## slab model of the orthorhombic Pca21 HfO2 (001) surface (free-standing, 6 cation layers), [001] polar axis, adsorbate-free, equilibrium in-plane lattice, areas and face polarity taken before relaxation
one-shot HSE06 on r²SCAN+rVV10 orbitals and geometries results
remark: not checked against measurements
total energy of the corresponding bulk phase relative to the bulk m-phase (P21/c): 71.9 meV per cation